According to r2SCAN, NaBiS2 (sodium bismuth sulfide) (#15) has a density ρ of 5.09 g/cm^3 and an atomization energy per atom of 3.18 eV/atom.
Experiment gives SmOF (phase not stated) a density of 7.17 g/cm³. At the r2SCAN level, rhombohedral samarium oxyfluoride shows a density ρ of 7.23 g/cm^3 and a ΔE vs. competing phases of -50 meV atom⁻¹.
At the r2SCAN+rVV10 level, elpasolite Rb2NaBiF6 shows a density ρ of 4.84 g/cm^3, a ΔE vs. competing phases of 21 meV atom⁻¹ and an atomization energy per atom of 3.94 eV/atom.
According to r2SCAN, NaAsP2Se6 (#146) has a density ρ of 3.96 g/cm^3, a ΔE vs. competing phases of -22 meV atom⁻¹ and an atomization energy per atom of 2.94 eV/atom.
According to vdW-DF3-opt2, ZrH (zirconium monohydride) (#129) has a density ρ of 5.89 g/cm^3, a ΔE vs. competing phases of 88 meV atom⁻¹ and a total DOS at the Fermi energy of 0.60 per eV per atom.
According to r2SCAN+rVV10, Rb4HgP2 (#166) has a density ρ of 3.66 g/cm^3, a ΔE vs. competing phases of -60 meV atom⁻¹ and an atomization energy per atom of 2.05 eV/atom.
At the r2SCAN level, KBaNb2O6 (P4/mmm) shows a density ρ of 5.73 g/cm^3, a ΔE vs. competing phases of -3 meV atom⁻¹, an atomization energy per atom of 6.26 eV/atom and a total DOS at the Fermi energy of 0.19 per eV per atom.
Experimentally, PtSe2 (P-3m1) has a density of 9.53 g/cm³. At the r2SCAN+D4 level, PtSe2 (platinum diselenide) (#14) shows a density ρ of 8.60 g/cm^3 and a ΔE vs. competing phases of 109 meV atom⁻¹.